Simulation summary

Task: estimate the r²SCAN result for the Pd-Cu-Ga compound Pd4Cu3Ga2 (P-3m1).
Answer: color coordinate L* 82, a* coordinate in CIELAB color space 1, b* 9 and CIELAB chroma C* 9

Q: What does r²SCAN give for HfPd2Au2 (C2/m)?
A: The color coordinate L* is 77, the a* coordinate in CIELAB color space is -3, the b* is 2 and the CIELAB chroma C* is 4.